Simulation summary

Cl-covered Ge(001)-2×1, reaction SiCl2(g) + Cl* → SiCl3* (insertion in a surface bond) at a surface Ge atom, 2.56 nm² cell | transition-state theory on rev-vdW-DF2//r²SCAN+rVV10 (remark: not checked against measurements) | decadic logarithm of the rate per available site in 1/s, from the gas phase over the barrier, at 1 Torr and 300 °C: 1.7 | decadic logarithm of the rate per available site in 1/s, from the gas phase over the barrier, at 1 Torr and 400 °C: 1.7 | decadic logarithm of the rate per available site in 1/s, from the gas phase over the barrier, at 1 Torr and 500 °C: 1.7 | log10(k/s⁻¹) from the adsorbed state at 300 °C: 10.8 | log10(k/s⁻¹) from the adsorbed state at 400 °C: 10.9 | log10(k/s⁻¹) from the adsorbed state at 500 °C: 11.0